Computed values

At the PBEsol level, As substituting for Si (site 3 of 4) in Sn2GeSi2 (space group Imm2) (12.5% As) shows a mean density of states in a window of roughly ±0.4 eV centred on E_F of 0.175 states/eV per atom.

According to r2SCAN+rVV10, a substitutional As impurity at the S site (site 1 of 7) in monoclinic Ta2Mo2S7Te (space group No. 8) (14.3% As) has a mean density of states in a window of roughly ±0.4 eV centred on E_F of 0.485 states/eV per atom.